compound	system	method	remark	result
α-cristobalite SiO2(101) with 4.9 single silanols per nm²	band of the Si-O stretch of OH bonded to Si (mixed with the motion of the slab's own bonds; bend of OH bonded to Si; 7 modes per cell) at the reacting site after the step Sn-O-H* + HfCl4 → Sn-O-HfCl3* + HCl (earlier: SnCl4 binds at O-H and loses Cl as HCl, then H2O replaces the grafted group's Cl with OH, releasing HCl (three times)), 1.6 nm² cell	r²SCAN+rVV10	the product may have lower forms	mean length of the stretching bonds 1.619 Å; Cartesian force constant between the bond's two atoms (along the bond) 28.1 eV/Å²; share of the named motion in the band 60 %
H-terminated Si(111) (apart from the reaction site)	band of the Si-Si stretch of SiH bonded to two Cl and Si (mixed with the symmetric Si-Cl stretch of Cl bonded to Si; motion of the slab's own bonds; one mode per cell) at the reacting site after the step SiH2Cl2(g) → SiHCl2* + H* (at two neighbouring top atoms (bare Si and bare Si)), A_cell = 1.2 nm²	rev-vdW-DF2	the product may have lower forms	mean length of the stretching bonds 2.350 Å
bare (0001) facet of β-phase Si₃N₄	band of the antisymmetric C-H stretch of CH3 bonded to Si (the lower in wavenumber of 2 such; one mode per cell) at the reacting site after the step SiMe3(NMe2) → SiMe3* + NMe2*, A_cell = 1.5 nm²	r²SCAN+rVV10	the product may have lower forms	mean length of the stretching bonds 1.095 Å; Cartesian force constant between the bond's two atoms (along the bond) 29.8 eV/Å²
pristine Mo(110) slab	band of the O-C stretch of CH bonded to two C and O (mixed with the C-C stretch of CH3 bonded to C; one mode per cell) at the reacting site after the step AlMe2(OiPr) → AlMe(OiPr)* + Me*, A_cell = 1.1 nm²	rev-vdW-DF2	the product may have lower forms	mean length of the stretching bonds 1.471 Å
bare α-Al2O3(0001)	band of the symmetric N-C stretch of CH3 bonded to N (the lower in wavenumber of 2 such; one mode per cell) at the reacting site after the step SiMe2(NMe2)2 → SiMe2(NMe2)* + NMe2*, 1.4 nm² cell	r²SCAN+rVV10	other bonds also changed, which the equation doesn't show; the product may have lower forms	mean length of the stretching bonds 1.492 Å; Cartesian force constant between the bond's two atoms (along the bond) 16.2 eV/Å²; share of the named motion in the band 79 %